DFT results

At the HISS level, neutral Se on the Te site (site 1 of 3) in Pt3SSe2Te3 (Cm) (27 atoms per supercell) shows a density of states within about 0.4 eV of the Fermi level of 0.147 states/eV per atom.
At the PBEsol level, Lu on the Ir site in Nb3Ir (Pm-3n) (12.5% Lu-doped) shows a density of states within about 0.4 eV of the Fermi level of 0.837 states/eV per atom.
According to PBEsol, Ga substituting for Cu in CuCr2Se4 (I41/amd) (1 in 4) has a density of states within about 0.4 eV of the Fermi level of 0.288 states/eV per atom, a spin polarisation near the Fermi level of 69.37 %, a net spin moment of the cell of 22.09 μB and a largest spin moment on one atom of 2.841 μB.
According to r2SCAN, Sr2Zn3InAl4 (C222) has a density of states within about 0.4 eV of the Fermi level of 0.303 states/eV per atom.
At the r²SCAN+SOC level, RhPtNiAl3 (P4mm) shows a density of states within about 0.4 eV of the Fermi level of 0.377 states/eV per atom.
According to MS-PBEl, Zr3MoRh2 (P4/mmm) has a density of states within about 0.4 eV of the Fermi level of 0.666 states/eV per atom.
According to r²SCAN+D3(BJ), neutral Ti on the Mo site (site 1 of 3) in Zr2TiMo3N6 (P312) (36 atoms per supercell) has a density of states within about 0.4 eV of the Fermi level of 0.322 states/eV per atom.
According to PBEsol, Br substituting for S in TaNb4Se2S2 (C2/m) (1 in 6) has a density of states within about 0.4 eV of the Fermi level of 0.529 states/eV per atom.
According to r2SCAN, Nb on the In site (site 2 of 2) in Ti2In5 (P4/mbm) (5% Nb-doped) has a density of states within about 0.4 eV of the Fermi level of 0.666 states/eV per atom.
According to WC, CrB-type manganese monoboride has a density of states within about 0.4 eV of the Fermi level of 0.643 states/eV per atom, a spin polarisation near the Fermi level of 24.26 % and a largest spin moment on one atom of 1.636 μB.
According to HSE06, a neutral Pd vacancy in SrPd2Au4 (I4/mmm) (28 atoms per supercell) has a density of states within about 0.4 eV of the Fermi level of 0.216 states/eV per atom.
At the PBEsol level, Hf on the Sc site (9-fold site) in Sc5Si2Sb (Fmmm) (on 1 of 20 sublattice sites) shows a density of states within about 0.4 eV of the Fermi level of 1.200 states/eV per atom.
According to rMS-RPBEl, Hf substituting for Zr (site 2 of 2) in Zr3V2C5 (R-3m) (1 in 12) (remark: doubtful: the cells may differ in a second way, such as a distortion that only some of them made, so their differences needn't come from the stated change) has a density of states within about 0.4 eV of the Fermi level of 0.286 states/eV per atom.
According to HSE06, Ba2CuO3 (Immm) has a density of states within about 0.4 eV of the Fermi level of 0.100 states/eV per atom.
According to r2SCAN, Cd on the Al site in fluorite-type platinum dialuminide (Fm-3m) (on 1 of 16 sublattice sites) has a density of states within about 0.4 eV of the Fermi level of 0.368 states/eV per atom.
At the LDA level, a neutral interstitial N atom in Ta3TiC2Sn2 (P3m1) (32 atoms per supercell) shows a density of states within about 0.4 eV of the Fermi level of 0.473 states/eV per atom.
At the optB88-vdW level, Zn substituting for Ta in TaS2 (R-3m) (25% Zn) shows a density of states within about 0.4 eV of the Fermi level of 0.580 states/eV per atom.
At the mTASK level, N on the Te site (site 2 of 2) in scandium monotelluride (P63/mmc) (on 1 of 16 sublattice sites) shows a density of states within about 0.4 eV of the Fermi level of 0.511 states/eV per atom.
According to PBEsol, F on the O site in KLaTa2O6 (Fm-3m) (8.33% F-doped) has a density of states within about 0.4 eV of the Fermi level of 0.266 states/eV per atom.
According to SOGGA11, Hf3Ti3VN7 (R3m) has a density of states within about 0.4 eV of the Fermi level of 0.439 states/eV per atom.
According to LDA, vanadium on the Pt site in Pt2Al3 (P-3m1) (on 1 of 18 sublattice sites) has a density of states within about 0.4 eV of the Fermi level of 0.264 states/eV per atom, a spin polarisation near the Fermi level of 4.26 %, a net spin moment of the cell of 3.035 μB and a largest spin moment on one atom of 2.128 μB.
According to r²SCAN+SOC, a neutral Pt vacancy (4-fold site) in Ba2IrPt3Ge4 (P-4m2) (30-atom cell) has a density of states within about 0.4 eV of the Fermi level of 0.479 states/eV per atom.
At the HSE06 level, a neutral Fe vacancy (next to 2 Fe, 6 Ni and 4 Pt) in Fe4Pt3Ni5 (Pm) (24-atom cell) (remark: doubtful: the cells may be in different spin or electronic states, so their differences needn't come from the stated change) shows a density of states within about 0.4 eV of the Fermi level of 0.273 states/eV per atom, a spin polarisation near the Fermi level of -38.80 %, a net spin moment of the cell of 34.5 μB and a largest spin moment on one atom of 3.498 μB.
At the HSE06 level, Pd substituting for Ag (4-fold site) in Sr2Ag3InBi4 (C222) (1 in 9) shows a density of states within about 0.4 eV of the Fermi level of 0.235 states/eV per atom.